Relaxed structures from a DFT study of these cases, among others:
- a bilayer of GaSe-type Ga2SSe (S-Ga-Ga-Se from the bottom) on ZrS2 in AbC AccA stacking; sites lettered from the bottom, anions in capitals, strained to a common lattice
- a bilayer of GaSe-type Ga2SSe (S-Ga-Ga-Se from the bottom) on ZrS2 in AbC BaaB stacking; sites lettered from the bottom, anions in capitals, strained to a common lattice
- a bilayer of GaSe-type Ga2SSe (S-Ga-Ga-Se from the bottom) on ZrS2 midway between AbC AccA and AbC BaaB stacking; sites lettered from the bottom, anions in capitals, strained to a common lattice
- a bilayer of GaSe-type Ga2SSe (S-Ga-Ga-Se from the bottom) on ZrS2 in AbC CbbC stacking; sites lettered from the bottom, anions in capitals, strained to a common lattice
- a bilayer of GaSe-type Ga2SSe (S-Ga-Ga-Se from the bottom) on ZrS2 sliding from AbC AccA to AbC BaaB stacking; sites lettered from the bottom, anions in capitals, strained to a common lattice
- a bilayer of GaSe-type Ga2SSe (S-Ga-Ga-Se from the bottom) on ZrS2 with its upper layer shifted 1/6 of the cell's long diagonal from AbC CbbC stacking; sites lettered from the bottom, anions in capitals, strained to a common lattice
- a bilayer of GaSe-type Ga2SSe (S-Ga-Ga-Se from the bottom) on ZrS2 with its upper layer shifted 5/12 of the cell's long diagonal from AbC CbbC stacking; sites lettered from the bottom, anions in capitals, strained to a common lattice
- a bilayer of GaSe-type Ga2SSe (S-Ga-Ga-Se from the bottom) on ZrS2 with its upper layer shifted 7/12 of the cell's long diagonal from AbC CbbC stacking; sites lettered from the bottom, anions in capitals, strained to a common lattice

They can include metastable forms, forms that only their symmetry keeps from distorting, and reference structures, such as a clean host or a free molecule. Many lattices were held, and may come from another functional.

A free-standing sheet (2 Ga, 3 S, 1 Se and 1 Zr atoms), relaxed in r2SCAN+rVV10:
7
Lattice="3.1784 -1.835 0 3.1784 1.835 0 0 0 25" pbc="T T F"
S 0 0 6.873
Zr 2.119 0 8.319
S 4.238 0 9.763
S 4.238 0 13.444
Ga 2.119 0 14.476
Ga 2.119 0 16.911
Se 4.238 0 18.11

A free-standing sheet (2 Ga, 3 S, 1 Se and 1 Zr atoms), relaxed in r2SCAN+rVV10 with the layers' lateral shift held:
7
Lattice="3.1784 -1.835 0 3.1784 1.835 0 0 0 25" pbc="T T F"
S 0.001 0 7.009
Zr 2.121 0 8.455
S 4.235 0 9.899
S 5.312 0 13.322
Ga 3.19 0 14.354
Ga 3.166 0 16.789
Se 5.284 0 17.987

A free-standing sheet (2 Ga, 3 S, 1 Se and 1 Zr atoms), relaxed in r2SCAN+rVV10:
7
Lattice="3.1784 -1.835 0 3.1784 1.835 0 0 0 25" pbc="T T F"
S 0 0 7.161
Zr 2.119 0 8.606
S 4.238 0 10.052
S 0 0 13.141
Ga 4.238 0 14.173
Ga 4.238 0 16.607
Se 0 0 17.806

A free-standing sheet (2 Ga, 3 S, 1 Se and 1 Zr atoms), relaxed in r2SCAN+rVV10 with the layers' lateral shift held:
7
Lattice="3.1784 -1.835 0 3.1784 1.835 0 0 0 25" pbc="T T F"
S 6.356 0 7.138
Zr 2.118 0 8.583
S 4.239 0 10.029
S 0.521 0 13.176
Ga 4.759 0 14.208
Ga 4.776 0 16.642
Se 0.538 0 17.841

A free-standing sheet (2 Ga, 3 S, 1 Se and 1 Zr atoms), relaxed in r2SCAN+rVV10 with the layers' lateral shift held:
7
Lattice="3.1784 -1.835 0 3.1784 1.835 0 0 0 25" pbc="T T F"
S 0 0 7.107
Zr 2.119 0 8.552
S 4.238 0 9.998
S 1.056 0 13.205
Ga 5.293 0 14.237
Ga 5.301 0 16.672
Se 1.063 0 17.87

A free-standing sheet (2 Ga, 3 S, 1 Se and 1 Zr atoms), relaxed in r2SCAN+rVV10 with the layers' lateral shift held:
7
Lattice="3.1784 -1.835 0 3.1784 1.835 0 0 0 25" pbc="T T F"
S 0 0 7.116
Zr 2.12 0 8.561
S 4.237 0 10.007
S 1.593 0 13.193
Ga 5.829 0 14.224
Ga 5.824 0 16.659
Se 1.587 0 17.858

A free-standing sheet (2 Ga, 3 S, 1 Se and 1 Zr atoms), relaxed in r2SCAN+rVV10:
7
Lattice="3.1784 -1.835 0 3.1784 1.835 0 0 0 25" pbc="T T F"
S 0 0 7.133
Zr 2.119 0 8.578
S 4.238 0 10.023
S 2.119 0 13.162
Ga 0 0 14.194
Ga 0 0 16.628
Se 2.119 0 17.827

A free-standing sheet (2 Ga, 3 S, 1 Se and 1 Zr atoms), relaxed in r2SCAN+rVV10 with the layers' lateral shift held:
7
Lattice="3.1784 -1.835 0 3.1784 1.835 0 0 0 25" pbc="T T F"
S 0 0 7
Zr 2.116 0 8.445
S 4.241 0 9.89
S 3.165 0 13.329
Ga 1.05 0 14.361
Ga 1.071 0 16.796
Se 3.189 0 17.994

A free-standing sheet (2 Ga, 3 S, 1 Se and 1 Zr atoms), relaxed in rev-vdW-DF2:
7
Lattice="3.1836 -1.8381 0 3.1836 1.8381 0 0 0 25" pbc="T T F"
S 0 0 6.889
Zr 2.122 0 8.338
S 4.245 0 9.787
S 4.245 0 13.368
Ga 2.122 0 14.427
Ga 2.122 0 16.878
Se 4.245 0 18.108

A free-standing sheet (2 Ga, 3 S, 1 Se and 1 Zr atoms), relaxed in rev-vdW-DF2 with the layers' lateral shift held:
7
Lattice="3.1836 -1.8381 0 3.1836 1.8381 0 0 0 25" pbc="T T F"
S 0 0 7.012
Zr 2.125 0 8.46
S 4.242 0 9.91
S 5.32 0 13.256
Ga 3.194 0 14.315
Ga 3.172 0 16.767
Se 5.294 0 17.996

A free-standing sheet (2 Ga, 3 S, 1 Se and 1 Zr atoms), relaxed in rev-vdW-DF2:
7
Lattice="3.1836 -1.8381 0 3.1836 1.8381 0 0 0 25" pbc="T T F"
S 0 0 7.159
Zr 2.122 0 8.607
S 4.245 0 10.058
S 0 0 13.078
Ga 4.245 0 14.137
Ga 4.245 0 16.588
Se 0 0 17.818

A free-standing sheet (2 Ga, 3 S, 1 Se and 1 Zr atoms), relaxed in rev-vdW-DF2 with the layers' lateral shift held:
7
Lattice="3.1836 -1.8381 0 3.1836 1.8381 0 0 0 25" pbc="T T F"
S 6.366 0 7.133
Zr 2.122 0 8.582
S 4.246 0 10.033
S 0.522 0 13.115
Ga 4.768 0 14.174
Ga 4.783 0 16.626
Se 0.539 0 17.855

A free-standing sheet (2 Ga, 3 S, 1 Se and 1 Zr atoms), relaxed in rev-vdW-DF2 with the layers' lateral shift held:
7
Lattice="3.1836 -1.8381 0 3.1836 1.8381 0 0 0 25" pbc="T T F"
S 0 0 7.105
Zr 2.123 0 8.553
S 4.245 0 10.003
S 1.059 0 13.142
Ga 5.302 0 14.202
Ga 5.309 0 16.653
Se 1.064 0 17.883

A free-standing sheet (2 Ga, 3 S, 1 Se and 1 Zr atoms), relaxed in rev-vdW-DF2 with the layers' lateral shift held:
7
Lattice="3.1836 -1.8381 0 3.1836 1.8381 0 0 0 25" pbc="T T F"
S 0 0 7.114
Zr 2.124 0 8.561
S 4.243 0 10.012
S 1.596 0 13.13
Ga 5.838 0 14.189
Ga 5.834 0 16.641
Se 1.589 0 17.87

A free-standing sheet (2 Ga, 3 S, 1 Se and 1 Zr atoms), relaxed in rev-vdW-DF2:
7
Lattice="3.1836 -1.8381 0 3.1836 1.8381 0 0 0 25" pbc="T T F"
S 0 0 7.131
Zr 2.122 0 8.578
S 4.245 0 10.029
S 2.122 0 13.1
Ga 0 0 14.159
Ga 0 0 16.61
Se 2.122 0 17.84

A free-standing sheet (2 Ga, 3 S, 1 Se and 1 Zr atoms), relaxed in rev-vdW-DF2 with the layers' lateral shift held:
7
Lattice="3.1836 -1.8381 0 3.1836 1.8381 0 0 0 25" pbc="T T F"
S 0 0 7.004
Zr 2.12 0 8.452
S 4.248 0 9.901
S 3.172 0 13.262
Ga 1.054 0 14.321
Ga 1.07 0 16.773
Se 3.193 0 18.002

A free-standing sheet (2 Ga, 3 S, 1 Se and 1 Zr atoms), relaxed in optB86b-vdW:
7
Lattice="3.1777 -1.8347 0 3.1777 1.8347 0 0 0 25" pbc="T T F"
S 0 0 6.887
Zr 2.118 0 8.339
S 4.237 0 9.791
S 4.237 0 13.371
Ga 2.118 0 14.432
Ga 2.118 0 16.879
Se 4.237 0 18.11

A free-standing sheet (2 Ga, 3 S, 1 Se and 1 Zr atoms), relaxed in optB86b-vdW with the layers' lateral shift held:
7
Lattice="3.1777 -1.8347 0 3.1777 1.8347 0 0 0 25" pbc="T T F"
S 0.001 0 7.01
Zr 2.121 0 8.462
S 4.234 0 9.914
S 5.311 0 13.259
Ga 3.188 0 14.32
Ga 3.165 0 16.767
Se 5.284 0 17.998

A free-standing sheet (2 Ga, 3 S, 1 Se and 1 Zr atoms), relaxed in optB86b-vdW:
7
Lattice="3.1777 -1.8347 0 3.1777 1.8347 0 0 0 25" pbc="T T F"
S 0 0 7.155
Zr 2.118 0 8.607
S 4.237 0 10.061
S 0 0 13.082
Ga 4.237 0 14.143
Ga 4.237 0 16.59
Se 0 0 17.822

A free-standing sheet (2 Ga, 3 S, 1 Se and 1 Zr atoms), relaxed in optB86b-vdW with the layers' lateral shift held:
7
Lattice="3.1777 -1.8347 0 3.1777 1.8347 0 0 0 25" pbc="T T F"
S 6.355 0 7.13
Zr 2.118 0 8.581
S 4.238 0 10.035
S 0.521 0 13.119
Ga 4.759 0 14.18
Ga 4.775 0 16.627
Se 0.538 0 17.859

A free-standing sheet (2 Ga, 3 S, 1 Se and 1 Zr atoms), relaxed in optB86b-vdW with the layers' lateral shift held:
7
Lattice="3.1777 -1.8347 0 3.1777 1.8347 0 0 0 25" pbc="T T F"
S 0 0 7.101
Zr 2.119 0 8.553
S 4.237 0 10.006
S 1.056 0 13.147
Ga 5.292 0 14.207
Ga 5.3 0 16.655
Se 1.063 0 17.886

A free-standing sheet (2 Ga, 3 S, 1 Se and 1 Zr atoms), relaxed in optB86b-vdW with the layers' lateral shift held:
7
Lattice="3.1777 -1.8347 0 3.1777 1.8347 0 0 0 25" pbc="T T F"
S 0 0 7.111
Zr 2.12 0 8.562
S 4.235 0 10.015
S 1.593 0 13.134
Ga 5.827 0 14.195
Ga 5.823 0 16.642
Se 1.586 0 17.873

A free-standing sheet (2 Ga, 3 S, 1 Se and 1 Zr atoms), relaxed in optB86b-vdW:
7
Lattice="3.1777 -1.8347 0 3.1777 1.8347 0 0 0 25" pbc="T T F"
S 0 0 7.124
Zr 2.118 0 8.575
S 4.237 0 10.029
S 2.118 0 13.106
Ga 0 0 14.166
Ga 0 0 16.613
Se 2.118 0 17.845

A free-standing sheet (2 Ga, 3 S, 1 Se and 1 Zr atoms), relaxed in optB86b-vdW with the layers' lateral shift held:
7
Lattice="3.1777 -1.8347 0 3.1777 1.8347 0 0 0 25" pbc="T T F"
S 0 0 7.002
Zr 2.116 0 8.454
S 4.24 0 9.907
S 3.166 0 13.264
Ga 1.051 0 14.325
Ga 1.069 0 16.772
Se 3.188 0 18.004

A free-standing sheet (2 Ga, 3 S, 1 Se and 1 Zr atoms), relaxed in LDA:
7
Lattice="3.1297 -1.8069 0 3.1297 1.8069 0 0 0 25" pbc="T T F"
S 0 0 6.989
Zr 2.086 0 8.431
S 4.173 0 9.873
S 4.173 0 13.361
Ga 2.086 0 14.405
Ga 2.086 0 16.812
Se 4.173 0 18.022

A free-standing sheet (2 Ga, 3 S, 1 Se and 1 Zr atoms), relaxed in LDA with the layers' lateral shift held:
7
Lattice="3.1297 -1.8069 0 3.1297 1.8069 0 0 0 25" pbc="T T F"
S 0 0 7.12
Zr 2.088 0 8.561
S 4.171 0 10.005
S 5.227 0 13.243
Ga 3.138 0 14.287
Ga 3.12 0 16.694
Se 5.206 0 17.904

A free-standing sheet (2 Ga, 3 S, 1 Se and 1 Zr atoms), relaxed in LDA:
7
Lattice="3.1297 -1.8069 0 3.1297 1.8069 0 0 0 25" pbc="T T F"
S 0 0 7.284
Zr 2.086 0 8.725
S 4.173 0 10.172
S 0 0 13.054
Ga 4.173 0 14.099
Ga 4.173 0 16.505
Se 0 0 17.715

A free-standing sheet (2 Ga, 3 S, 1 Se and 1 Zr atoms), relaxed in LDA with the layers' lateral shift held:
7
Lattice="3.1297 -1.8069 0 3.1297 1.8069 0 0 0 25" pbc="T T F"
S -0.001 0 7.256
Zr 2.086 0 8.697
S 4.174 0 10.144
S 0.513 0 13.092
Ga 4.687 0 14.137
Ga 4.702 0 16.544
Se 0.529 0 17.754

A free-standing sheet (2 Ga, 3 S, 1 Se and 1 Zr atoms), relaxed in LDA with the layers' lateral shift held:
7
Lattice="3.1297 -1.8069 0 3.1297 1.8069 0 0 0 25" pbc="T T F"
S 0 0 7.22
Zr 2.087 0 8.661
S 4.173 0 10.107
S 1.039 0 13.125
Ga 5.211 0 14.17
Ga 5.221 0 16.576
Se 1.048 0 17.786

A free-standing sheet (2 Ga, 3 S, 1 Se and 1 Zr atoms), relaxed in LDA with the layers' lateral shift held:
7
Lattice="3.1297 -1.8069 0 3.1297 1.8069 0 0 0 25" pbc="T T F"
S 0 0 7.227
Zr 2.088 0 8.667
S 4.172 0 10.113
S 1.566 0 13.115
Ga 5.738 0 14.16
Ga 5.737 0 16.566
Se 1.564 0 17.776

A free-standing sheet (2 Ga, 3 S, 1 Se and 1 Zr atoms), relaxed in LDA:
7
Lattice="3.1297 -1.8069 0 3.1297 1.8069 0 0 0 25" pbc="T T F"
S 0 0 7.241
Zr 2.086 0 8.681
S 4.173 0 10.127
S 2.086 0 13.087
Ga 0 0 14.132
Ga 0 0 16.538
Se 2.086 0 17.748

A free-standing sheet (2 Ga, 3 S, 1 Se and 1 Zr atoms), relaxed in LDA with the layers' lateral shift held:
7
Lattice="3.1297 -1.8069 0 3.1297 1.8069 0 0 0 25" pbc="T T F"
S 0 0 7.106
Zr 2.085 0 8.547
S 4.174 0 9.991
S 3.122 0 13.253
Ga 1.038 0 14.298
Ga 1.049 0 16.704
Se 3.136 0 17.914

A free-standing sheet (2 Ga, 3 S, 1 Se and 1 Zr atoms), relaxed in r2SCAN+rVV10 with the layers' lateral shift held:
7
Lattice="3.1784 -1.835 0 3.1784 1.835 0 0 0 25" pbc="T T F"
S 3.178 1.834 7.064
Zr 2.119 -0.002 8.509
S 4.238 0.003 9.954
S 1.058 0.447 13.257
Ga 5.295 0.451 14.289
Ga 5.299 0.469 16.724
Se 1.062 0.469 17.923
